Relaxed structures from a DFT study of these cases:
- a Si vacancy with added 2 H near the interface of Si2N2O on Si(001)
- a Si vacancy near the interface of Si2N2O on Si(001)

They can include metastable forms and reference structures, such as a clean host or a free molecule. Learned potentials proposed many of the starting structures, and made any amorphous part.

A periodic cell (H10N50O25Si160, charge +2), relaxed in r2SCAN:
245
Lattice="11.5491 0 0 0 11.5491 0 -0.0578 0.2343 28.0609" pbc="T T T"
O 7.362 7.463 0.116
N 11.323 0.236 0.179
N 3.497 3.333 0.367
Si 9.487 3.914 0.712
Si 6.537 11.48 0.671
Si 1.379 0.334 0.894
Si 5.098 3.7 0.915
Si 5.896 7.625 0.869
Si 1.363 7.768 0.91
Si 9.698 0.1 0.986
Si 10.478 7.808 0.982
Si 2.072 4.025 1.142
Si 1.898 9.808 2.035
Si 5.812 1.808 2.094
Si 9.62 5.872 2.066
Si 5.962 9.641 2.093
Si 9.523 2.066 2.244
Si 5.585 5.704 2.181
Si 9.757 9.671 2.242
Si 1.673 2.088 2.41
Si 1.921 5.983 2.365
Si 7.644 5.809 3.427
Si 3.899 9.755 3.364
Si 3.809 1.914 3.471
Si 7.621 1.988 3.576
Si 11.468 5.771 3.582
Si 7.787 9.616 3.555
Si 0.091 9.746 3.603
Si 11.356 2.039 3.729
Si 3.828 5.924 3.681
Si 3.831 0.042 4.867
Si 3.835 3.876 4.852
Si 7.671 3.936 4.875
Si 7.682 7.696 4.886
Si 11.535 7.76 4.898
Si 3.869 7.895 4.897
Si 7.699 11.578 4.89
Si 11.512 0.073 4.995
Si 11.48 3.945 5.03
Si 5.76 0.056 6.232
Si 1.93 3.892 6.248
Si 5.747 3.937 6.225
Si 1.927 7.779 6.245
Si 1.927 0.067 6.272
Si 9.541 3.933 6.308
Si 9.598 7.74 6.263
Si 5.775 7.798 6.273
Si 9.577 11.593 6.31
Si 1.92 1.993 7.622
Si 5.765 2.007 7.575
Si 9.588 1.996 7.635
Si 1.945 5.824 7.583
Si 5.743 5.84 7.61
Si 1.901 9.69 7.624
Si 5.769 9.717 7.634
Si 9.581 9.666 7.643
Si 9.599 5.833 7.656
Si 0.016 5.801 8.946
Si -0.019 2.001 8.968
Si 3.852 2.02 8.951
Si 7.657 2.01 8.979
Si 3.831 5.823 8.979
Si 7.662 5.842 8.988
Si 3.835 9.696 8.98
Si 7.668 9.699 9.015
Si 11.524 9.669 8.975
Si 3.828 0.114 10.301
Si 7.714 0.113 10.347
Si 0.011 7.714 10.292
Si 3.832 7.75 10.311
Si 7.668 7.755 10.334
Si 11.516 11.62 10.298
Si 0.003 3.907 10.358
Si 3.815 3.903 10.363
Si 7.706 3.905 10.37
Si 1.891 0.133 11.636
Si 9.632 7.721 11.618
Si 9.634 0.103 11.713
Si 5.734 3.935 11.732
Si 9.635 3.9 11.748
Si 1.921 7.747 11.667
Si 5.74 7.698 11.671
Si 5.738 11.613 11.678
Si 1.901 3.917 11.767
Si 6.099 1.989 12.935
Si 5.767 9.645 12.946
Si 9.654 9.649 12.927
Si 1.877 9.738 12.911
Si 1.867 1.97 13.117
Si 5.76 5.825 13.129
Si 1.919 5.873 13.102
Si 9.591 5.862 13.052
Si 9.733 1.989 13.156
H 3.2 1.873 13.811
Si 7.709 9.527 14.198
Si 3.798 9.684 14.212
Si 0.01 9.829 14.284
Si 11.502 5.99 14.39
Si 3.84 5.836 14.504
Si 7.696 5.77 14.465
Si 7.798 1.949 14.552
Si 0.046 2.063 14.697
Si 7.716 11.357 15.57
H 3.417 2.887 15.657
Si 7.632 7.744 15.731
Si -0.024 7.998 15.663
Si 3.761 7.845 15.756
Si 7.837 3.908 15.927
Si 0.045 4.209 15.87
Si 11.456 11.514 15.927
Si 3.856 10.909 16.126
Si 3.806 4.203 16.253
Si 9.573 8.226 16.933
Si 6.005 10.656 16.977
Si 1.809 7.885 17.124
Si 5.68 8.141 17.081
Si 9.393 11.129 17.191
Si 5.919 3.691 17.273
Si 9.767 4.423 17.338
Si 1.758 11.088 17.329
Si 1.796 4.722 17.408
O 9.287 1.014 18.013
N 1.831 9.444 18.028
N 1.649 6.361 18.084
N 9.107 9.601 18.06
N 6.097 2.203 18.281
H 10.093 3.342 18.29
O 5.322 7.237 18.424
O 1.493 3.531 18.512
Si 9.777 6.591 18.499
N 1.936 0.681 18.605
N 6.346 4.703 18.659
Si 6.167 0.517 18.779
N 8.254 7.17 19.087
Si 1.73 2.231 19.443
Si 8.868 1.463 19.512
Si 6.666 3.268 19.538
Si 5.515 5.972 19.46
Si 8.294 8.858 19.503
N 4.855 11.218 19.609
Si 3.316 0.356 19.735
Si 1.096 6.585 19.749
N 10.999 7.056 19.695
Si 1.624 9.466 19.746
N 7.513 0.486 19.899
H 7.897 6.689 19.909
O 6.804 9.394 19.924
N 3.381 2.065 19.963
N 8.265 3.02 19.986
N 4.116 5.138 20.013
O 0.045 9.675 20.065
N 2.09 7.932 20.385
O 10.148 1.164 20.453
N 2.502 10.652 20.62
Si 4.127 3.414 20.687
N 1.343 5.316 20.804
O 6.283 6.492 20.847
Si 10.821 8.418 20.766
Si 5.513 10.014 20.771
O 5.721 3.119 20.862
N 0.818 2.491 20.952
N 9.2 8.79 20.971
Si 3.004 5.475 21.265
N 4.724 8.592 21.441
Si 7.502 0.345 21.621
Si 10.857 2.064 21.612
Si 8.451 3.275 21.71
O 10.063 3.498 21.797
Si 1.343 3.903 21.812
Si 3.077 8.138 21.845
N 3.062 3.879 21.891
N 6.029 11.146 21.995
H 7.708 4.452 22.135
Si 5.906 7.459 22.135
O -0.028 8.22 22.215
Si 2.422 10.793 22.303
N 8.722 10.985 22.357
N 8.049 1.78 22.507
N 3.053 6.585 22.536
Si 8.671 9.304 22.519
O 3.616 0.213 22.69
N 7.148 8.502 22.771
O 1.072 11.427 22.865
N 2.607 9.278 23.014
Si 5.128 0.339 23.225
N 10.757 1.427 23.234
Si 9.144 0.722 23.435
N 5.172 2.05 23.392
N 0.806 4.262 23.45
H 6.054 2.539 23.466
N 5.379 6.389 23.476
H 6.753 8.851 23.646
Si 11.094 8.085 23.778
Si 0.816 1.09 23.914
O 7.944 6.073 23.866
N 10.533 6.505 23.944
N 9.722 9.127 23.942
N 2.201 2.13 23.971
Si 3.775 5.976 24.013
Si 3.875 2.613 24.317
Si 11.314 5.107 24.432
N 3.493 4.319 24.456
Si 6.527 5.967 24.622
Si 1.888 3.683 24.687
Si 2.196 9.376 24.672
Si 9.206 5.948 24.826
N 5.385 11.355 24.816
N 0.879 8.231 24.866
N 8.511 11.567 24.919
N 9.867 4.355 25.014
H 1.79 10.715 24.974
H 5.202 10.407 25.118
O 6.551 4.461 25.219
Si 9.195 10.037 25.308
N 3.209 6.795 25.42
O 0.567 0.721 25.473
O 6.431 7.105 25.79
O 3.458 9.307 25.761
N 0.672 5.536 25.879
Si 1.512 6.989 25.887
N 4.124 2.077 25.981
Si 5.407 0.967 26.078
O 8.066 9.194 26.133
N 6.851 1.95 26.152
O 8.917 6.687 26.246
N 9.785 1.741 26.328
N 1.626 3.24 26.349
O 10.408 10.495 26.3
Si 8.249 0.984 26.378
Si 9.754 3.437 26.444
Si 10.971 0.483 26.555
Si 6.867 3.62 26.597
Si 7.697 7.701 26.616
Si 3.553 7.949 26.664
Si 2.936 2.432 27.153
Si 0.79 4.424 27.264
N 8.361 3.884 27.364
N 1.992 7.672 27.404
O 5.442 11.641 27.461
O 5.772 4.242 27.572
H 10.024 8.183 27.63
N 10.78 3.986 27.696
O 4.719 8.024 27.743
O 2.408 1.01 27.796
N 8.137 0.287 28.012

A periodic cell (H10N50O25Si160, charge -2), relaxed in r2SCAN:
245
Lattice="11.5491 0 0 0 11.5491 0 -0.0578 0.2343 28.0609" pbc="T T T"
O 7.356 7.471 0.105
N 11.329 0.232 0.168
N 3.504 3.334 0.353
Si 9.498 3.91 0.725
Si 6.537 11.487 0.676
Si 1.385 0.334 0.892
Si 5.103 3.698 0.924
Si 5.891 7.628 0.868
Si 1.369 7.767 0.912
Si 9.702 0.099 0.987
Si 10.483 7.806 0.993
Si 2.079 4.022 1.14
Si 1.906 9.812 2.034
Si 5.818 1.811 2.108
Si 9.628 5.868 2.08
Si 5.963 9.645 2.095
Si 5.586 5.708 2.187
Si 9.761 9.675 2.25
Si 9.53 2.062 2.254
Si 1.676 2.086 2.412
Si 1.929 5.978 2.365
Si 7.647 5.812 3.444
Si 3.902 9.759 3.379
Si 3.812 1.919 3.49
Si 7.628 1.991 3.593
Si 11.482 5.773 3.596
Si 7.788 9.62 3.564
Si 0.102 9.753 3.609
Si 11.367 2.043 3.745
Si 3.83 5.928 3.694
Si 3.835 0.045 4.889
Si 3.838 3.883 4.876
Si 7.675 3.939 4.899
Si 7.684 7.705 4.902
Si 0 7.769 4.905
Si 3.875 7.898 4.915
Si 7.7 11.581 4.91
Si 11.518 0.075 5.014
Si 11.481 3.949 5.053
Si 1.931 0.07 6.3
Si 5.763 0.062 6.263
Si 1.933 3.896 6.278
Si 5.749 3.938 6.257
Si 9.545 3.941 6.34
Si 1.934 7.787 6.273
Si 5.778 7.804 6.299
Si 9.615 7.754 6.267
Si 9.581 11.594 6.333
Si 5.768 2.01 7.619
Si 1.954 5.831 7.619
Si 5.747 5.848 7.641
Si 1.932 1.996 7.657
Si 9.578 1.995 7.665
Si 9.593 5.864 7.669
Si 1.912 9.697 7.663
Si 5.773 9.721 7.669
Si 9.576 9.662 7.666
Si 3.854 2.021 9.006
Si 7.665 2.008 9.027
Si 11.529 1.998 8.989
Si 0.008 5.819 8.967
Si 3.839 5.814 9.026
Si 7.671 5.848 9.019
Si 3.845 9.719 9.033
Si 11.524 9.679 9.003
Si 7.675 9.721 9.054
Si 0.014 7.727 10.332
Si 3.84 7.755 10.344
Si 11.517 11.623 10.34
Si 3.868 0.127 10.386
Si 7.65 0.109 10.415
Si -0.018 3.917 10.367
Si 3.855 3.902 10.432
Si 7.663 3.925 10.402
Si 7.643 7.769 10.367
Si 9.617 7.728 11.643
Si 1.897 0.14 11.679
Si 9.614 0.108 11.727
Si 5.725 7.733 11.74
Si 1.931 7.774 11.711
Si 5.753 0.186 11.819
Si 5.779 3.808 11.812
Si 1.879 3.915 11.761
Si 9.615 3.882 11.756
Si 5.676 9.704 13.004
Si 9.624 9.658 12.954
Si 1.944 9.758 12.981
Si 1.826 1.999 13.147
Si 5.75 5.778 13.098
Si 9.58 5.847 13.056
Si 1.923 5.864 13.104
Si 9.674 1.977 13.198
Si 5.599 2.013 13.345
H 3.18 1.986 13.787
Si 7.66 9.544 14.212
Si 0.011 9.834 14.271
Si 11.499 5.988 14.39
Si 3.784 9.785 14.425
Si 7.702 1.918 14.455
Si 3.851 5.807 14.503
Si 7.677 5.759 14.463
Si 0.003 2.033 14.687
Si 7.639 11.372 15.601
H 3.351 2.821 15.678
Si 7.598 7.73 15.725
Si 3.779 7.817 15.697
Si -0.008 8.004 15.662
Si 7.822 3.849 15.872
Si 0.033 4.187 15.855
Si 11.483 11.489 15.948
Si 3.832 11.63 15.876
Si 3.78 4.152 16.201
Si 9.561 8.218 16.898
Si 5.778 10.672 16.862
Si 1.864 7.88 17.09
Si 5.654 8.166 17.057
Si 9.375 11.12 17.141
Si 5.901 3.662 17.218
Si 1.926 11.088 17.213
Si 9.738 4.412 17.301
Si 1.804 4.7 17.376
O 9.306 1.002 18.003
N 1.895 9.429 18.003
N 1.657 6.342 18.067
N 9.11 9.588 18.052
N 6.089 2.184 18.265
H 10.075 3.357 18.284
O 5.316 7.248 18.436
O 1.493 3.522 18.515
Si 9.767 6.581 18.456
N 1.938 0.65 18.602
N 6.322 4.682 18.633
Si 6.156 0.47 18.686
N 8.258 7.154 19.092
Si 1.734 2.195 19.4
Si 5.51 5.965 19.417
Si 8.852 1.445 19.477
Si 6.642 3.249 19.502
Si 8.296 8.852 19.462
N 4.861 11.212 19.61
Si 3.318 0.341 19.694
Si 1.095 6.577 19.704
N 10.999 7.05 19.673
Si 1.645 9.463 19.688
N 7.5 0.465 19.869
H 7.92 6.676 19.921
O 6.814 9.375 19.948
N 3.372 2.048 19.974
N 8.243 3.002 19.972
N 4.111 5.133 20.005
O 0.072 9.674 20.059
N 2.089 7.921 20.37
O 10.117 1.16 20.458
N 2.526 10.63 20.614
Si 4.117 3.41 20.659
Si 10.833 8.413 20.727
Si 5.506 10.012 20.738
N 1.332 5.321 20.796
O 6.268 6.467 20.84
N 0.808 2.484 20.941
O 5.71 3.116 20.85
N 9.214 8.794 20.947
Si 2.996 5.473 21.242
N 4.722 8.591 21.442
Si 7.49 0.334 21.58
Si 10.847 2.066 21.588
Si 8.431 3.26 21.677
O 10.042 3.492 21.796
Si 1.338 3.9 21.776
Si 3.069 8.131 21.813
N 3.055 3.877 21.879
N 6.026 11.13 21.991
H 7.692 4.433 22.125
Si 5.904 7.453 22.101
O -0.036 8.205 22.198
Si 2.42 10.777 22.28
N 8.705 10.977 22.347
N 8.029 1.77 22.493
N 3.051 6.58 22.524
Si 8.673 9.294 22.482
N 7.161 8.473 22.759
O 3.607 11.718 22.758
O 1.071 11.416 22.852
N 2.587 9.258 22.998
Si 5.136 0.316 23.22
N 10.747 1.421 23.218
Si 9.128 0.719 23.407
N 5.171 2.028 23.39
H 6.043 2.538 23.377
N 0.804 4.26 23.441
N 5.378 6.386 23.47
H 6.769 8.821 23.634
Si 11.091 8.079 23.752
Si 0.806 1.084 23.888
O 7.946 6.06 23.868
N 10.531 6.499 23.943
N 9.722 9.124 23.925
N 2.198 2.119 23.963
Si 3.772 5.972 23.989
Si 3.873 2.603 24.295
N 3.495 4.311 24.446
Si 11.317 5.101 24.426
Si 6.524 5.969 24.611
Si 2.191 9.364 24.648
Si 1.889 3.672 24.664
Si 9.208 5.942 24.825
N 5.413 11.351 24.821
N 0.872 8.222 24.856
N 8.517 11.57 24.911
N 9.87 4.352 25.02
H 1.778 10.697 24.968
H 5.213 10.408 25.128
O 6.55 4.469 25.229
Si 9.199 10.038 25.284
N 3.205 6.782 25.412
O 0.561 0.719 25.455
O 3.456 9.297 25.742
O 6.435 7.111 25.779
N 0.659 5.541 25.883
Si 1.507 6.987 25.879
N 4.124 2.073 25.967
Si 5.415 0.972 26.069
N 6.859 1.956 26.148
O 8.073 9.195 26.121
O 8.916 6.686 26.243
N 9.789 1.741 26.329
N 1.63 3.245 26.335
O 10.409 10.492 26.286
Si 8.253 0.981 26.371
Si 9.759 3.435 26.449
Si 10.974 0.48 26.545
Si 6.874 3.623 26.601
Si 7.699 7.705 26.608
Si 3.55 7.942 26.651
Si 2.94 2.436 27.141
Si 0.795 4.423 27.26
N 8.368 3.885 27.368
N 1.991 7.673 27.395
O 5.443 11.658 27.461
O 5.781 4.239 27.579
H 10.028 8.182 27.64
N 10.787 3.981 27.698
O 4.718 8.022 27.73
O 2.405 1.015 27.783
N 8.139 0.288 28.006

A periodic cell (H10N50O25Si160, charge +1, net moment 1 μB), relaxed in r2SCAN:
245
Lattice="11.5491 0 0 0 11.5491 0 -0.0578 0.2343 28.0609" pbc="T T T"
O 7.336 7.484 0.104
N 11.371 0.225 0.172
N 3.551 3.257 0.346
Si 9.534 3.935 0.745
Si 6.568 11.476 0.688
Si 1.435 0.274 0.89
Si 5.132 3.675 0.942
Si 5.87 7.613 0.869
Si 1.38 7.692 0.902
Si 9.746 0.089 1.006
Si 10.5 7.785 1.001
Si 2.134 3.962 1.149
Si 1.939 9.745 2.023
Si 5.865 1.79 2.119
Si 9.653 5.864 2.114
Si 5.985 9.622 2.102
Si 5.606 5.689 2.203
Si 9.584 2.057 2.255
Si 9.795 9.655 2.261
Si 1.729 2.025 2.414
Si 1.964 5.925 2.37
Si 3.931 9.727 3.386
Si 3.86 1.886 3.5
Si 7.67 5.787 3.464
Si 7.681 1.962 3.599
Si 11.52 5.735 3.608
Si 7.821 9.584 3.575
Si 0.143 9.709 3.613
Si 11.418 2.006 3.747
Si 3.858 5.897 3.711
Si 3.881 3.848 4.885
Si 7.716 3.906 4.909
Si 0.046 7.729 4.918
Si 7.73 7.67 4.932
Si 3.911 7.866 4.927
Si 7.749 11.548 4.919
Si 3.877 11.56 4.898
Si 0.02 11.585 5.015
Si 11.531 3.908 5.057
Si 1.98 3.858 6.285
Si 5.791 3.899 6.266
Si 9.595 3.894 6.34
Si 1.977 7.749 6.287
Si 9.675 7.702 6.3
Si 5.812 7.76 6.315
Si 1.977 11.585 6.311
Si 5.809 11.57 6.27
Si 9.637 11.554 6.341
Si 5.816 1.972 7.625
Si 2.001 5.787 7.628
Si 1.981 1.963 7.666
Si 9.648 1.958 7.674
Si 5.789 5.799 7.659
Si 9.673 5.791 7.699
Si 9.64 9.627 7.683
Si 1.954 9.659 7.67
Si 5.811 9.679 7.678
Si 0.049 1.961 9.017
Si 3.903 1.981 9.013
Si 7.725 1.98 9.017
Si 0.094 5.719 9.02
Si 3.874 5.764 9.043
Si 7.731 5.819 9.015
Si 0.036 9.633 9.031
Si 3.88 9.666 9.042
Si 7.723 9.668 9.047
Si 0.042 7.655 10.326
Si 7.782 3.903 10.388
Si 3.866 7.7 10.358
Si 7.702 7.727 10.38
Si 0.035 11.594 10.361
Si 3.883 11.632 10.381
Si 7.728 11.618 10.376
Si 0.134 3.814 10.48
Si 3.89 3.848 10.459
Si 5.863 3.91 11.744
Si 1.938 7.64 11.699
Si 5.769 7.699 11.727
Si 9.669 7.685 11.67
Si 1.955 11.615 11.744
Si 5.808 11.643 11.734
Si 9.669 11.618 11.709
Si 9.714 3.878 11.779
Si 2.05 3.711 11.981
Si 1.885 9.627 12.928
Si 9.676 9.637 12.947
Si 5.715 9.669 12.978
Si 9.757 1.949 13.143
Si 5.97 2.021 13.116
Si 5.809 5.796 13.148
Si 9.648 5.825 13.12
Si 1.959 5.772 13.155
Si 2.024 1.699 13.477
H 4.79 2.1 14.021
Si 7.703 9.569 14.167
Si 3.746 9.706 14.285
Si 0.019 9.784 14.324
Si 7.873 1.966 14.518
Si 7.731 5.772 14.519
Si 0.016 5.916 14.489
Si 3.882 5.869 14.518
Si -0.003 1.935 14.717
Si 7.668 11.405 15.547
Si 7.629 7.806 15.697
Si 3.763 7.873 15.709
Si -0.005 7.966 15.727
Si 3.567 11.58 15.65
Si -0.033 4.04 15.855
H 3.104 3.069 15.963
Si 7.889 3.876 15.962
Si 11.386 11.458 16.008
Si 3.83 4.325 16.291
Si 5.721 10.915 16.699
Si 9.547 8.225 16.938
Si 5.669 8.361 16.941
Si 1.866 7.95 17.139
Si 5.907 3.705 17.225
Si 9.298 11.129 17.192
Si 1.823 11.193 17.268
Si 9.807 4.384 17.416
O 9.193 1.046 17.991
N 1.913 9.545 18.029
N 1.691 6.461 18.141
N 9.061 9.592 18.08
N 5.925 2.271 18.34
Si 2.788 5.089 18.262
O 5.454 7.48 18.343
H 10.102 3.35 18.437
Si 9.741 6.589 18.504
N 2.075 0.759 18.626
N 6.23 4.782 18.619
Si 6.069 0.541 18.665
O 2.107 3.619 18.719
N 8.233 7.138 19.156
Si 5.478 6.165 19.301
Si 8.748 1.533 19.463
Si 6.481 3.374 19.55
Si 8.27 8.847 19.495
N 4.825 11.096 19.486
Si 1.936 2.248 19.579
N 3.859 5.629 19.586
N 10.954 7.11 19.699
Si 1.59 9.503 19.721
Si 3.307 0.205 19.761
N 7.41 0.517 19.844
Si 1.041 6.675 19.75
N 8.097 3.072 19.975
H 7.934 6.665 20.005
O 6.801 9.384 19.967
O 0.012 9.742 20.04
O 10.029 1.255 20.43
N 1.996 7.994 20.412
N 3.374 1.738 20.462
N 1.354 5.366 20.739
Si 5.461 9.994 20.692
N 2.492 10.591 20.694
O 6.119 6.481 20.808
Si 10.795 8.483 20.752
N 0.776 2.576 20.913
O 5.608 3.327 20.928
N 9.18 8.851 20.969
Si 3.06 5.492 21.08
N 4.669 8.626 21.436
Si 4.195 2.767 21.473
Si 7.409 0.378 21.557
Si 10.798 2.147 21.55
Si 8.351 3.319 21.675
Si 1.327 3.989 21.75
O 9.966 3.554 21.757
N 3.076 3.95 21.767
Si 3.022 8.147 21.815
N 5.9 11.204 21.908
Si 5.838 7.472 22.099
H 7.638 4.493 22.156
O 11.469 8.261 22.217
N 3.11 6.557 22.416
Si 2.322 10.736 22.363
N 8.584 11.018 22.369
N 7.923 1.819 22.485
Si 8.612 9.328 22.5
N 7.108 8.487 22.753
O 0.986 11.467 22.831
N 2.496 9.206 23.042
O 3.492 11.611 23.019
N 4.859 2.122 23.071
Si 5.047 0.289 23.186
N 10.668 1.484 23.181
H 5.777 2.565 23.207
Si 9.053 0.775 23.399
N 0.767 4.321 23.357
N 5.374 6.389 23.458
H 6.79 8.672 23.705
Si 11.042 8.11 23.77
Si 0.718 1.146 23.864
N 2.072 2.229 23.923
Si 3.762 5.987 23.931
O 7.922 6.098 23.871
N 10.482 6.532 23.946
N 9.677 9.169 23.928
Si 3.691 2.62 24.327
Si 11.248 5.106 24.333
N 3.447 4.339 24.433
Si 6.505 6.001 24.623
Si 1.79 3.841 24.732
Si 2.118 9.344 24.704
H 6.546 11.08 24.703
N 5.631 11.527 24.721
Si 9.172 5.973 24.841
N 0.802 8.188 24.898
H 1.623 10.665 24.936
N 8.497 11.623 24.937
N 9.838 4.378 25.008
O 6.544 4.505 25.249
N 3.203 6.841 25.326
Si 9.191 10.081 25.303
O 0.537 0.753 25.425
N 0.814 5.368 25.712
Si 1.518 6.926 25.825
O 6.417 7.168 25.762
O 3.335 9.342 25.833
N 4.119 2.001 25.888
Si 5.481 1.007 26.08
O 8.056 9.24 26.131
N 6.89 2.016 26.198
O 8.893 6.723 26.25
O 10.409 10.529 26.284
Si 8.285 1.037 26.427
N 9.817 1.784 26.36
N 1.66 3.171 26.362
Si 9.769 3.481 26.456
Si 10.994 0.508 26.558
Si 6.899 3.684 26.633
Si 7.677 7.746 26.612
Si 3.522 7.94 26.647
Si 2.964 2.366 27.145
Si 0.847 4.368 27.275
N 8.394 3.938 27.39
N 1.975 7.536 27.379
O 5.498 11.667 27.44
O 5.789 4.279 27.599
H 10.038 8.156 27.649
N 10.808 4.063 27.678
O 4.684 7.989 27.735
O 2.462 0.934 27.771
N 8.174 0.299 28.028

A periodic cell (H10N50O25Si160), relaxed in r2SCAN:
245
Lattice="11.5491 0 0 0 11.5491 0 -0.0578 0.2343 28.0609" pbc="T T T"
O 7.334 7.484 0.103
N 11.369 0.224 0.169
N 3.549 3.26 0.342
Si 9.533 3.935 0.745
Si 6.565 11.477 0.686
Si 1.433 0.276 0.889
Si 5.13 3.676 0.942
Si 5.867 7.613 0.866
Si 1.379 7.693 0.899
Si 9.744 0.09 1.004
Si 10.498 7.787 1.001
Si 2.131 3.964 1.146
Si 1.935 9.748 2.022
Si 5.861 1.792 2.118
Si 9.649 5.866 2.113
Si 5.98 9.624 2.099
Si 5.602 5.691 2.202
Si 9.581 2.058 2.255
Si 9.791 9.657 2.259
Si 1.725 2.028 2.412
Si 1.96 5.926 2.368
Si 3.926 9.731 3.385
Si 3.855 1.891 3.5
Si 7.665 5.791 3.463
Si 7.676 1.966 3.598
Si 11.516 5.739 3.608
Si 7.815 9.588 3.572
Si 0.138 9.713 3.613
Si 11.414 2.01 3.747
Si 3.854 5.901 3.71
Si 3.875 3.853 4.886
Si 7.709 3.91 4.91
Si 0.04 7.734 4.918
Si 7.723 7.676 4.93
Si 3.905 7.87 4.926
Si 3.87 11.565 4.898
Si 7.742 11.552 4.918
Si 0.013 11.589 5.016
Si 11.525 3.913 5.058
Si 1.973 3.864 6.287
Si 5.785 3.905 6.268
Si 9.588 3.9 6.342
Si 9.666 7.708 6.298
Si 1.971 7.755 6.288
Si 5.806 7.767 6.315
Si 1.971 11.59 6.312
Si 5.802 11.576 6.271
Si 9.629 11.559 6.341
Si 5.81 1.977 7.628
Si 1.994 5.795 7.629
Si 1.973 1.968 7.668
Si 9.639 1.963 7.675
Si 5.783 5.807 7.661
Si 9.664 5.8 7.698
Si 9.629 9.632 7.684
Si 1.946 9.664 7.673
Si 5.803 9.685 7.68
Si 0.04 1.967 9.019
Si 3.895 1.989 9.016
Si 7.718 1.986 9.022
Si 0.084 5.73 9.018
Si 3.867 5.773 9.045
Si 7.724 5.827 9.019
Si 0.025 9.639 9.031
Si 3.872 9.673 9.047
Si 7.712 9.675 9.051
Si 0.032 7.664 10.329
Si 3.876 0.091 10.386
Si 7.778 3.91 10.393
Si 3.855 7.708 10.364
Si 7.694 7.736 10.386
Si 0.025 11.599 10.362
Si 7.725 11.624 10.384
Si 0.119 3.827 10.474
Si 3.879 3.857 10.46
Si 5.802 0.1 11.741
Si 5.855 3.917 11.745
Si 1.926 7.648 11.707
Si 5.759 7.701 11.734
Si 9.66 7.687 11.676
Si 1.944 11.625 11.745
Si 9.666 11.634 11.722
Si 9.706 3.887 11.787
Si 2.03 3.733 11.972
Si 1.881 9.64 12.934
Si 9.675 9.645 12.947
Si 5.707 9.673 12.985
Si 5.97 2.029 13.121
Si 9.653 5.834 13.131
Si 9.782 1.964 13.159
Si 1.917 5.783 13.167
Si 5.794 5.797 13.157
Si 1.962 1.73 13.453
H 4.78 2.109 14.011
Si 7.702 9.572 14.168
Si 3.741 9.704 14.3
Si 0.016 9.795 14.333
Si 7.88 1.981 14.52
Si 7.727 5.764 14.514
Si -0.011 5.852 14.532
Si 3.856 5.85 14.515
Si -0.005 2.04 14.772
Si 7.673 11.412 15.544
Si 7.636 7.801 15.692
Si 3.76 7.858 15.707
Si -0.004 7.951 15.704
Si 3.588 11.581 15.667
H 3.219 2.989 15.929
Si 7.93 3.886 15.975
Si 0.287 4.082 16.033
Si 11.401 11.495 15.992
Si 3.823 4.295 16.28
Si 5.729 10.899 16.699
Si 9.559 8.228 16.929
Si 5.674 8.35 16.933
Si 1.858 7.945 17.132
Si 5.928 3.716 17.201
Si 9.315 11.134 17.181
Si 9.899 4.388 17.346
Si 1.83 11.19 17.26
O 9.198 1.047 17.989
N 1.907 9.54 18.028
N 1.696 6.468 18.146
N 9.069 9.598 18.075
Si 2.766 5.068 18.229
N 5.935 2.269 18.33
O 5.455 7.479 18.343
H 10.061 3.385 18.432
Si 9.747 6.575 18.477
N 2.08 0.749 18.633
N 6.231 4.782 18.615
Si 6.077 0.541 18.653
O 2.132 3.609 18.769
N 8.241 7.137 19.14
Si 5.465 6.156 19.29
Si 8.75 1.54 19.455
Si 6.48 3.373 19.538
Si 8.278 8.843 19.48
N 4.833 11.094 19.482
Si 1.938 2.232 19.59
N 3.848 5.623 19.572
Si 1.041 6.673 19.744
N 10.957 7.114 19.69
Si 1.591 9.499 19.716
Si 3.313 0.196 19.759
N 7.415 0.517 19.841
N 8.093 3.071 19.98
H 7.93 6.657 19.979
O 6.809 9.379 19.969
O 0.017 9.748 20.052
O 10.024 1.256 20.434
N 1.994 7.993 20.415
N 3.369 1.718 20.483
N 1.346 5.369 20.746
Si 10.798 8.479 20.742
Si 5.466 9.991 20.683
N 2.502 10.579 20.695
O 6.111 6.475 20.802
N 0.775 2.569 20.925
O 5.606 3.323 20.92
N 9.183 8.848 20.963
Si 3.057 5.488 21.064
N 4.672 8.626 21.435
Si 7.411 0.377 21.549
Si 4.194 2.766 21.466
Si 10.794 2.147 21.551
Si 8.346 3.316 21.673
Si 1.326 3.99 21.745
O 9.961 3.552 21.769
N 3.075 3.949 21.767
Si 3.023 8.144 21.808
N 5.902 11.2 21.905
Si 5.838 7.468 22.087
H 7.631 4.485 22.164
O 11.467 8.255 22.215
N 3.114 6.553 22.408
Si 2.327 10.731 22.36
N 8.582 11.014 22.369
N 7.921 1.814 22.488
Si 8.612 9.323 22.489
N 7.111 8.478 22.747
O 0.991 11.462 22.831
N 2.498 9.201 23.042
O 3.495 11.602 23.029
N 4.86 2.121 23.069
Si 5.05 0.287 23.18
N 10.666 1.477 23.182
H 5.78 2.562 23.202
Si 9.05 0.771 23.394
N 0.767 4.318 23.36
N 5.375 6.387 23.456
H 6.786 8.674 23.695
Si 11.041 8.108 23.765
Si 0.718 1.141 23.859
N 2.074 2.224 23.925
Si 3.761 5.985 23.921
O 7.923 6.095 23.874
N 10.482 6.529 23.949
N 9.675 9.166 23.925
Si 3.693 2.617 24.321
Si 11.249 5.103 24.333
N 3.447 4.337 24.434
Si 6.504 6 24.619
Si 1.791 3.834 24.727
Si 2.118 9.34 24.699
H 6.559 11.097 24.696
N 5.636 11.528 24.717
Si 9.173 5.971 24.842
N 0.8 8.186 24.896
H 1.623 10.66 24.938
N 8.496 11.62 24.937
N 9.839 4.376 25.011
O 6.543 4.504 25.25
N 3.201 6.838 25.321
Si 9.19 10.077 25.298
O 0.536 0.751 25.423
N 0.81 5.369 25.716
Si 1.516 6.926 25.822
O 6.417 7.165 25.762
O 3.335 9.34 25.831
N 4.119 2.001 25.886
Si 5.481 1.007 26.075
O 8.059 9.237 26.131
N 6.89 2.016 26.198
O 8.894 6.72 26.254
O 10.407 10.527 26.282
Si 8.284 1.034 26.424
N 9.816 1.782 26.36
N 1.657 3.171 26.361
Si 9.769 3.479 26.456
Si 10.993 0.505 26.555
Si 6.899 3.683 26.632
Si 7.676 7.744 26.611
Si 3.521 7.936 26.641
Si 2.963 2.367 27.141
Si 0.846 4.369 27.271
N 8.393 3.937 27.39
N 1.975 7.535 27.376
O 5.496 11.668 27.437
O 5.79 4.279 27.599
H 10.036 8.159 27.649
N 10.808 4.059 27.679
O 4.683 7.984 27.731
O 2.461 0.936 27.771
N 8.171 0.299 28.026
